Calculated properties

Calculations on an O atom (bonded to 1 In and 2 Ga; 3.29 Å from the defect) at interstitial H (charge -1; as H on metal; nearest metals Zn at 1.7 Å, In at 1.8 Å, In at 2.8 Å, Ga at 3.3 Å and Zn at 3.5 Å) in amorphous InGaZnO4 (cooled at 3 K/ps) with r2SCAN (remark: not checked against measurements; a learned potential made the glass; usually not the lowest form at this charge; without the cell's charged background, about 0.2 eV higher per unit of positive charge; with the core hole its sign may differ) yield an initial-state O 1s binding-energy shift (relative to its element's mean in the defect-free film) of 0.42 eV and an initial-state O 1s binding-energy shift (relative to the same atom without the defect) of 0.36 eV.